Formula; Space group; Case; Method; Remark; Result
ordered CaPd2Si0.5Ge0.5As; Amm2; -; rVV10; doubtful: it includes the strain energy of another functional's geometry; energy of formation -0.68 eV/atom
Nb2Fe; P-3m1; at p = 2.5 GPa; DFT-PBEsol; -; lowest optical phonon at the zone centre (negative if imaginary) 175.0 cm⁻¹
TaWTiRu; F-43m; -; PET-OMAD-S (machine-learned potential); -; energy of formation -0.11 eV/atom
CaMgPH; R-3m; -; DFT-PBEsol; -; bulk modulus 53 GPa
Lu3Ni2O6; I4/mmm; -; DFT-PBEsol; -; energy of formation -2.55 eV/atom
RbScTe2; R-3m; -; DFT (LDA); -; lowest optical phonon at the zone centre (negative if imaginary) 73.55 cm⁻¹
TiRu2In; Fm-3m; -; DFT (LDA); -; "elastic constant C44 93.78 GPa; Poisson's ratio (Hill average) 0.350; longitudinal speed of sound in a polycrystal 5.709 km/s; transverse speed of sound in a polycrystal 2.743 km/s; elastic Debye temperature 373.6 K"
SrCdO2; P3121; -; DFT-r2SCAN; doubtful; hole mass (harmonic mean over directions) 4.138 m_e
CdZnGeSe4; I-4; +2.4% uniaxial strain along [100]; DFT-r2SCAN; without LO-TO splitting; top optical phonon 279 cm-1
KLiHgF6; P312; -; TPSS; doubtful: it includes the strain energy of another functional's geometry; energy of formation -1.74 eV/atom
CaMgZnAl; F-43m; -; DFT-r2SCAN; -; lowest optical phonon at the zone centre (negative if imaginary) 113.8 cm⁻¹
Cs2MoF5; P4/mmm; biaxially strained by -1.5% in the (001) plane; PBEsol+DMFT; not the ground state; "largest lasting moment of a d shell in the paramagnet 2.852 μB; largest instantaneous moment of a d shell 2.949 μB"
Cs2RbKF4; P2/m; -; HSE12s; -; elastic Debye temperature 206.5 K
Si2Te; Cmcm; -; DFT (LDA); -; density of states within about 0.2 eV of the Fermi level 0.170 states/eV per atom
Ce2O2S; P-3m1; -; DFT-PBEsol; -; "density of states within about 0.2 eV of the Fermi level 2.108 states/eV per atom; spin polarisation near the Fermi level 85.80 %; largest spin moment on one atom 0.760 μB"
Cd5SnS4Se2; P-3m1; -; DFT-r2SCAN; -; lowest optical phonon at the zone centre (negative if imaginary) 37.02 cm⁻¹